Relaxed structures from a DFT study of Re on Ti's site in SrTiO3 (I4/mcm)

They can include metastable forms, forms that only their symmetry keeps from distorting, and reference structures, such as a clean host or a free molecule. Many lattices were held, and may come from another functional. Learned potentials proposed many of the starting structures, and made any amorphous part.

A supercell with the defect (78 O, 1 Re, 26 Sr and 25 Ti atoms, charge +3), relaxed in r2SCAN:
130
Lattice="11.0356 -5.5178 0 8.2767 8.2767 3.913 -2.7588 2.759 11.7386" pbc="T T T"
O 8.264 -2.823 1.947
Sr 8.265 0.022 1.946
O 2.692 2.683 1.947
Sr 5.525 2.743 1.946
Sr 11.02 -2.687 1.991
Sr 2.812 -0.009 2.002
O 5.508 0.025 1.953
O 11.026 0.029 1.963
Ti 8.272 -2.759 3.85
O 4.086 4.171 3.847
O 9.673 -4.119 3.905
O 4.094 -1.353 3.892
O 6.861 -1.413 3.884
O 12.37 -1.412 3.901
O 9.609 -1.35 3.88
Ti 5.522 -0.002 3.894
Ti 11.033 0.004 3.902
O 1.378 1.342 3.934
O 4.151 1.406 3.927
O 6.911 1.359 3.938
O 9.683 1.431 3.931
O 15.224 1.429 3.933
Ti 2.716 2.716 3.894
Ti 13.821 2.726 3.897
Ti 8.278 2.756 3.895
Re 19.292 2.756 3.913
O 6.853 4.13 3.895
O 12.362 4.106 3.891
O 9.589 4.211 3.882
O 15.137 4.162 3.892
Ti 5.447 5.431 3.893
Ti 11.09 5.448 3.921
O 9.631 6.997 3.941
O 12.444 1.341 3.958
O 6.977 6.901 3.975
Sr 8.274 0.019 5.84
O 8.276 8.335 5.793
O 8.284 -2.725 5.873
Sr 11.038 -2.745 5.861
Sr 2.766 -0.007 5.876
O 5.511 -0.043 5.874
O 10.99 -0.046 5.883
Sr 13.768 -0.014 5.871
Sr 5.511 2.734 5.864
Sr 11.031 2.739 5.875
Sr 16.47 2.749 5.912
O 2.756 2.784 5.859
O 8.266 2.786 5.869
O 13.781 2.795 5.875
Sr 8.262 5.441 5.913
O 5.49 5.489 5.851
O 10.993 5.502 5.855
Sr 13.78 5.518 5.873
Ti 8.281 -2.746 7.719
O 6.859 6.932 7.747
Ti 5.516 -0.007 7.798
Ti 11.032 0.003 7.815
O 4.101 1.346 7.818
O 1.33 1.396 7.781
O 6.857 1.394 7.807
O 9.612 1.35 7.818
O 12.368 1.397 7.814
O 15.129 1.358 7.806
Ti 2.756 2.752 7.799
Ti 8.268 2.756 7.807
Ti 13.778 2.763 7.812
O 4.142 4.115 7.842
O 1.381 4.153 7.841
O 6.9 4.161 7.836
O 12.411 4.168 7.835
Ti 5.5 5.509 7.801
Ti 11.02 5.52 7.818
O 9.599 6.884 7.772
O 6.908 -1.376 7.878
O 9.65 -1.421 7.912
O 9.655 4.117 7.851
O 15.181 4.113 7.87
Ti 8.249 8.259 7.921
Sr 2.752 -0.002 9.749
Sr 8.263 0.069 9.72
Sr 0.053 2.764 9.722
Sr 5.502 2.774 9.746
Sr 2.762 5.527 9.749
Sr 13.771 5.522 9.748
O 5.52 0.004 9.797
O 11.021 0.017 9.806
O 2.724 2.719 9.779
O 8.244 2.721 9.786
O 13.757 2.73 9.794
Sr 11.022 2.776 9.757
Sr 8.259 5.493 9.784
O 5.514 5.555 9.77
O 11.001 5.558 9.778
O 8.23 8.234 9.777
Sr 5.491 8.26 9.769
O 8.233 -2.825 9.864
O 6.878 -1.486 11.716
O 9.531 -1.388 11.685
Ti 5.437 0.071 11.704
Ti 11.079 0.078 11.727
Ti 2.71 2.792 11.714
Ti 8.257 2.758 11.719
Ti 13.814 2.795 11.719
O 1.287 4.08 11.728
O 6.827 4.08 11.719
O 12.359 4.106 11.722
O 4.063 4.173 11.701
O 9.6 4.154 11.712
O 15.131 4.171 11.723
Ti 5.503 5.511 11.712
Ti 11.014 5.517 11.717
O 6.836 9.625 11.746
O 1.371 1.349 11.766
O 6.92 1.303 11.777
O 12.426 1.342 11.806
O 4.149 1.404 11.753
O 9.657 1.379 11.762
O 4.142 6.925 11.753
O 6.902 6.86 11.768
O 9.648 6.921 11.774
O 12.413 6.868 11.762
Ti 8.261 8.274 11.78
Sr 13.714 5.521 13.628
Sr 5.502 8.201 13.642
Sr 11.006 2.771 13.675
O 13.815 2.828 13.709
O 5.489 5.487 13.692
Sr 8.267 5.492 13.675
O 11.008 5.479 13.701
O 8.242 8.335 13.704
